Simulation summary

Calculations on the neutral point defect V_N in rock-salt HfN (nitrogen-rich, 32 atoms/cell) with r2SCAN (remark: doubtful) yield an E_f of 3.22 eV.

Calculations on the (001) surface of simple cubic Ge (13.5-Å-thick slab) with LDA yield a specific surface energy of 0.64 J m-2. In the lab, Ge (Fd-3m) shows a surface energy of 1.06 J/m² ({111} implied).